{"compound": "(110) cubic elpasolite Cs2KInCl6 surface", "system": "7.7 Å film", "method": "PBEsol", "ionization potential [eV]": 6.51}
{"compound": "(010) SrMn2F6 surface", "space_group": "C2/m, monoclinic", "system": "8.1 Å film", "method": "r2SCAN+rVV10", "remark": "not the ground state", "ionization potential [eV]": 4.90}
{"compound": "(100) GaAs surface", "space_group": "P42/mnm, tetragonal", "system": "6.9 Å film", "method": "r2SCAN+D3(BJ)", "ionization potential [eV]": 5.28, "measured": "GaAs (F-43m): ionisation energy = 5.54 eV ((100) face, average over various surface reconstructions)"}
{"compound": "Cs4RuO4", "system": "(010)-oriented slab, about 13 Å thick (on the ordered crystal's own axes)", "method": "PBEsol", "ionization potential [eV]": 2.81}
{"compound": "Ga5NPAs3", "space_group": "Cm", "system": "(010) surface, 5.7 Å film", "method": "r2SCAN", "ionization potential [eV]": 5.54}
{"compound": "(010) Fe2Nb2O7 surface", "space_group": "C2/m, monoclinic", "system": "8.1 Å film", "method": "PBEsol", "ionization potential [eV]": 5.16}
{"compound": "ZrICl", "space_group": "C2/m, monoclinic", "system": "2D sheet, 2 layers", "method": "rVV10", "ionization potential [eV]": 4.27}
{"compound": "HfSnPtSe6", "space_group": "Cm, monoclinic", "system": "2D sheet, 2 layers", "method": "LDA", "ionization potential [eV]": 5.76}
{"compound": "Rb2NaRhCl6", "space_group": "P-3m1", "system": "(10-10) surface, 6.0 Å film", "method": "PBEsol", "ionization potential [eV]": 5.17}
{"compound": "CdS", "space_group": "R3m", "system": "(11-20) surface, 10.3 Å film", "method": "HSE06", "ionization potential [eV]": 6.62, "measured": "CdS (P63mc): ionisation energy = 7.21 eV"}
{"compound": "HfSn2S4Se2", "space_group": "C2/m, monoclinic", "system": "2D sheet, 2 layers", "method": "optB86b-vdW", "ionization potential [eV]": 6.14}
{"compound": "SiAs2", "system": "neutral As vacancy (site 3 of 4) in a sheet, 48-atom cell", "method": "r2SCAN", "ionization potential [eV]": 5.46}